Computed values

LaPt2 (P6/mmm) was studied in r2SCAN meta-GGA, where its principal EFG component Vzz at the La site equals -5.19 ×10²¹ V/m², its quadrupole asymmetry parameter for lanthanum equals 0.00, its absolute value of eQV_zz/h at the lanthanum nucleus equals 25.8 MHz and its highest-frequency La NQR line equals 5.54 MHz.